Formula; System; Theory; Remark; Initial-state Si 2p BE shift vs. pristine bulk (one atom at 4.6 Å from the defect center, lower-valued of 2 distinct environments there) [eV]; Mean Si 2p BE shift vs. defect-free bulk in the initial-state approximation (2 atoms 4.6 Å from the defect centre, higher-valued of 2 groups at this distance) [eV]
Si; In_{Si}-Pt_{Si} complex, net charge -1 e; r2SCAN; "such values missed their lab check; one k-point can split like atoms by about 0.3 eV; the frozen core may make Si's shifts 10 to 20% too large"; -0.32; -0.23